{"formula": "Sn3CGe2", "sg": "I-4m2", "xc": "PET-OMAD-S (machine-learned potential)", "shear modulus (Hill average) [GPa]": 28.93, "Young's modulus (Hill average) [GPa]": 76.01, "elastic constant C11 [GPa]": 113.7, "elastic constant C12 [GPa]": 36.55, "elastic constant C13 [GPa]": 53.90, "elastic constant C33 [GPa]": 95.70}
{"formula": "MgSnCS", "sg": "R3m", "xc": "PET-MAD-S 1.6 (machine-learned potential)", "shear modulus (Hill average) [GPa]": 25.08, "Young's modulus (Hill average) [GPa]": 65.31, "elastic constant C11 [GPa]": 95.72, "elastic constant C12 [GPa]": 45.65, "elastic constant C13 [GPa]": 23.55, "elastic constant C33 [GPa]": 118.1}
{"formula": "InGa3Al2N6", "sg": "Cm", "xc": "PET-OMAD-S (machine-learned potential)", "shear modulus (Hill average) [GPa]": 93.47, "Young's modulus (Hill average) [GPa]": 238.2, "Poisson's ratio (Hill average)": 0.274, "Vickers hardness (empirical estimate) [GPa]": 14.11, "longitudinal speed of sound in a polycrystal [km/s]": 7.411, "transverse speed of sound in a polycrystal [km/s]": 4.134}
{"formula": "CrNbCN", "sg": "R3m", "xc": "PET-OMat-S (machine-learned potential)", "shear modulus (Hill average) [GPa]": 70.58, "Young's modulus (Hill average) [GPa]": 193.9, "elastic constant C11 [GPa]": 461.1, "elastic constant C12 [GPa]": 187.4, "elastic constant C13 [GPa]": 165.6, "elastic constant C33 [GPa]": 363.3}
{"formula": "Al2PAs", "sg": "R3m", "xc": "DFT (PBEsol)", "shear modulus (Hill average) [GPa]": 42.51, "Young's modulus (Hill average) [GPa]": 108.2, "elastic constant C11 [GPa]": 144.2, "elastic constant C12 [GPa]": 51.19, "elastic constant C13 [GPa]": 42.19}
{"formula": "MoSeTe", "sg": "R3m", "xc": "PBE+D3(BJ)", "shear modulus (Hill average) [GPa]": 40.13, "Young's modulus (Hill average) [GPa]": 96.34, "elastic constant C11 [GPa]": 160.1, "elastic constant C12 [GPa]": 36.22, "elastic constant C13 [GPa]": 20.36}
{"formula": "Ag2TaNbO6", "sg": "R-3", "xc": "MACE-MPA-0+D3(BJ) (machine-learned potential)", "shear modulus (Hill average) [GPa]": 68.95, "Young's modulus (Hill average) [GPa]": 183.5, "elastic constant C11 [GPa]": 288.7, "elastic constant C12 [GPa]": 121.0, "elastic constant C13 [GPa]": 136.3, "elastic constant C33 [GPa]": 258.3}
{"formula": "iron palladium", "sg": "C2/m", "xc": "PET-OMat-S (machine-learned potential)", "shear modulus (Hill average) [GPa]": 43.58, "Young's modulus (Hill average) [GPa]": 119.5, "Poisson's ratio (Hill average)": 0.370, "longitudinal speed of sound in a polycrystal [km/s]": 4.671, "transverse speed of sound in a polycrystal [km/s]": 2.119, "elastic Debye temperature [K]": 296.0}
{"formula": "Cr3PO7", "sg": "R3m", "xc": "PET-OMat-S (machine-learned potential)", "shear modulus (Hill average) [GPa]": 33.53, "Young's modulus (Hill average) [GPa]": 93.33, "elastic constant C11 [GPa]": 168.3, "elastic constant C12 [GPa]": 122.4, "elastic constant C13 [GPa]": 119.6, "elastic constant C33 [GPa]": 251.5}
{"formula": "Ga3AlAs2Sb2", "sg": "Cm", "xc": "SevenNet-0 (machine-learned potential)", "shear modulus (Hill average) [GPa]": 19.77, "Young's modulus (Hill average) [GPa]": 52.22, "Poisson's ratio (Hill average)": 0.321, "Vickers hardness (empirical estimate) [GPa]": 2.985, "longitudinal speed of sound in a polycrystal [km/s]": 3.917, "transverse speed of sound in a polycrystal [km/s]": 2.012}
{"formula": "Pt2GeSi", "sg": "P21/m", "xc": "PET-OMat-S (machine-learned potential)", "shear modulus (Hill average) [GPa]": 50.21, "Young's modulus (Hill average) [GPa]": 135.9, "Poisson's ratio (Hill average)": 0.353, "longitudinal speed of sound in a polycrystal [km/s]": 4.178, "transverse speed of sound in a polycrystal [km/s]": 1.992, "elastic Debye temperature [K]": 264.1}
{"formula": "NbV2WSi8", "sg": "Pmmm", "xc": "PET-OMat-S (machine-learned potential)", "shear modulus (Hill average) [GPa]": 128.1, "Young's modulus (Hill average) [GPa]": 308.7, "Poisson's ratio (Hill average)": 0.205, "longitudinal speed of sound in a polycrystal [km/s]": 7.497, "transverse speed of sound in a polycrystal [km/s]": 4.564, "elastic Debye temperature [K]": 629.2}
{"formula": "Mg2TiGeO6", "sg": "R3", "xc": "MACE-MPA-0+D3(BJ) (machine-learned potential)", "shear modulus (Hill average) [GPa]": 88.22, "Young's modulus (Hill average) [GPa]": 224.8, "elastic constant C11 [GPa]": 322.3, "elastic constant C12 [GPa]": 132.4, "elastic constant C13 [GPa]": 81.81, "elastic constant C33 [GPa]": 270.4}
{"formula": "IrPtSi2", "sg": "Pmc21", "xc": "PET-OMat-S (machine-learned potential)", "shear modulus (Hill average) [GPa]": 84.21, "Young's modulus (Hill average) [GPa]": 221.0, "Poisson's ratio (Hill average)": 0.312, "longitudinal speed of sound in a polycrystal [km/s]": 4.995, "transverse speed of sound in a polycrystal [km/s]": 2.611, "elastic Debye temperature [K]": 353.4}
{"formula": "bismuth antimonide", "sg": "P63/mmc", "xc": "PBE+D3(BJ)", "shear modulus (Hill average) [GPa]": 18.89, "Young's modulus (Hill average) [GPa]": 50.66, "energy relative to the R3m structure [meV/atom]": 94.47}
{"formula": "AlBa2NbO6", "sg": "P4/mmm", "xc": "DFT (r2SCAN)", "shear modulus (Hill average) [GPa]": 112.7, "Young's modulus (Hill average) [GPa]": 277.0, "elastic constant C11 [GPa]": 321.1, "elastic constant C12 [GPa]": 110.0, "elastic constant C13 [GPa]": 110.0}
{"formula": "Ba2AlTaO6", "sg": "Fm-3m", "xc": "DFT (PBEsol)", "shear modulus (Hill average) [GPa]": 106.6, "Young's modulus (Hill average) [GPa]": 266.1, "Poisson's ratio (Hill average)": 0.247, "longitudinal speed of sound in a polycrystal [km/s]": 6.432, "transverse speed of sound in a polycrystal [km/s]": 3.726}
{"formula": "CoPt2Ni", "sg": "Cmmm", "xc": "EAM (force field)", "remark": "not the ground state", "shear modulus (Hill average) [GPa]": 61.04, "Young's modulus (Hill average) [GPa]": 167.9, "highest zone-centre vibration of the computed cell [cm⁻¹]": 246.5}
{"formula": "Mn3WP2As2", "sg": "Pm", "xc": "PET-OMat-S (machine-learned potential)", "shear modulus (Hill average) [GPa]": 87.66, "Young's modulus (Hill average) [GPa]": 213.2}
{"formula": "AgGd2Ge2", "sg": "P4/mbm", "xc": "PET-OMat-S (machine-learned potential)", "shear modulus (Hill average) [GPa]": 37.92, "Young's modulus (Hill average) [GPa]": 96.17, "elastic constant C11 [GPa]": 88.60, "elastic constant C12 [GPa]": 56.47, "elastic constant C13 [GPa]": 52.31, "elastic constant C33 [GPa]": 129.5}
{"formula": "ZrSi4C5", "sg": "I-4", "xc": "GFN1-xTB (tight binding)", "shear modulus (Hill average) [GPa]": 79.74, "Young's modulus (Hill average) [GPa]": 209.2, "elastic constant C11 [GPa]": 266.4, "elastic constant C12 [GPa]": 139.0, "elastic constant C13 [GPa]": 147.8}
{"formula": "Mg6ZnSe7", "sg": "R-3m", "xc": "MACE-MPA-0 (machine-learned potential)", "shear modulus (Hill average) [GPa]": 37.86, "Young's modulus (Hill average) [GPa]": 94.52, "elastic constant C11 [GPa]": 115.3, "elastic constant C12 [GPa]": 38.41, "elastic constant C13 [GPa]": 34.26, "elastic constant C33 [GPa]": 118.9}
{"formula": "manganese disulfide", "sg": "Fd-3m", "xc": "PET-OMat-S (machine-learned potential)", "shear modulus (Hill average) [GPa]": 27.52, "Young's modulus (Hill average) [GPa]": 68.98, "elastic constant C11 [GPa]": 77.68, "elastic constant C12 [GPa]": 31.01, "elastic constant C44 [GPa]": 30.73}
{"formula": "germanium", "measured": "shear modulus = 54.8 GPa, Young's modulus = 131.6 GPa (isotropic aggregate from single-crystal elastic constants), C11 = 128.53 GPa (single crystal, 293 K, high purity), C12 = 48.3 GPa (single crystal, 298 K), C44 = 67.1 GPa (single crystal, 298 K), Poisson's ratio = 0.27 (298 K)", "xc": "DFT (PBEsol)", "shear modulus (Hill average) [GPa]": 47.20, "Young's modulus (Hill average) [GPa]": 115.1, "elastic constant C11 [GPa]": 115.0, "elastic constant C12 [GPa]": 45.08, "elastic constant C44 [GPa]": 57.72, "Poisson's ratio (Hill average)": 0.219}